DFT results

DFT (r2SCAN) predicts that cubic AcH₃ (actinium hydride) (Fm3̄m, cubic) has a mass per unit volume of 7.77 g/cm3, a formation energy with respect to competing phases of -47 meV/atom and an atomisation energy per atom of 3.31 eV per atom. DFT (r2SCAN) gives rhombohedral Sc₂TcZn₃ intermetallic (R3̄m, rhombohedral) a mass per unit volume of 6.48 g/cm3, an atomisation energy per atom of 3.49 eV per atom and a DOS at the Fermi level of 0.491 per eV per atom. DFT (r2SCAN) predicts that monoclinic ordered Cs₀.₅Rb₀.₅PbBr₃ (Pm, monoclinic) has a mass per unit volume of 4.60 g/cm3, a formation energy with respect to competing phases of 15 meV/atom and an atomisation energy per atom of 2.97 eV per atom. DFT (r2SCAN) predicts that cubic Lu₃ScBi₄ intermetallic (Pm3̄m, cubic) has a mass per unit volume of 9.99 g/cm3, a formation energy with respect to competing phases of 8 meV/atom, an atomisation energy per atom of 4.15 eV per atom and a DOS at the Fermi level of 0.12 per eV per atom. DFT (r2SCAN) predicts that hexagonal CaRh₆SiP₃ (P6̄m2, hexagonal) has a mass per unit volume of 8.31 g/cm3, a formation energy with respect to competing phases of 1 meV/atom, an atomisation energy per atom of 5.47 eV per atom and a DOS at the Fermi level of 0.45 per eV per atom. DFT (r2SCAN) predicts that rhombohedral BaAl₂O(BO₃)₂ (R32, rhombohedral) has a mass per unit volume of 3.02 g/cm3, a formation energy with respect to competing phases of 13 meV/atom and an atomisation energy per atom of 6.52 eV per atom. DFT (r2SCAN) gives orthorhombic GeIBr (Pnma, orthorhombic) a mass per unit volume of 4.48 g/cm3, a formation energy with respect to competing phases of 34 meV/atom and an atomisation energy per atom of 2.57 eV per atom. r2SCAN+D4 gives BiO(IO3) (P21/c) a mass per unit volume of 7.42 g/cm3.